- P-31m Ta2N(10-10) on R-3m CaCN2(01-12): r²SCAN+rVV10 (remark: this method failed a lab check: work of separation) separation work 1.65 J m-2
- rhodium monotelluride (10-10) [P63/mmc]/scandium aluminate (100) [Pnma]: r²SCAN+rVV10 (remark: this method failed a lab check: work of separation) separation work 0.438 J m-2